First-principles data

Compound & Space group & Case & Method & Remark & Result \\
\hline
shandite-type Pb$_2$Rh$_3$Se$_2$ & - & r2SCAN-relaxed structure & r²SCAN + Boltzmann transport with a constant mean free path & this method missed its lab check; the mean Hall coefficient's sign depends on the scattering that is assumed & ordinary Hall effect (OHE) coefficient in a weak a-axis magnetic field at 295 K (negative for electrons) -2.75 ×10⁻¹⁰ m³/C; low-field ordinary Hall coefficient R$_H$ at 295 K for B ∥ c 0.278 ×10⁻¹⁰ m³/C; ordinary Hall coefficient R$_0$ in the weak-field limit at 295 K, averaged over directions (negative for electron-like carriers) -1.74 ×10⁻¹⁰ m³/C \\
cubic yttrium gallium carbide (Y$_3$GaC) & Pm$\bar{3}$m & r2SCAN-relaxed structure & HSE06 + Boltzmann transport with a constant relaxation time & the same calculation in r2SCAN missed its lab check on Hall coefficients for a constant mean free path; its Fermi surface is small, so slight doping could change this greatly & low-field ordinary Hall constant at 295 K (positive if hole-like) -260 ×10⁻¹⁰ m³/C \\